First-principles data

Crystal; Symmetry; System; Method; Result
SrB2C2; I4/mcm; -; r2SCAN+rVV10; CBM effective mass 0.83 mₑ
Sr2MgIn3Al4; P-4m2; Ga_{Al} (site 1 of 3), 1 in every 16 substituted; PBEsol; electronic density of states near the Fermi level (within about 0.4 eV) 0.286 states/eV per atom